DFT results

1. Ta$_{5}$Se$_{2}$ (space group #139): vdW-DF-cx volume 18.4 Å³ per atom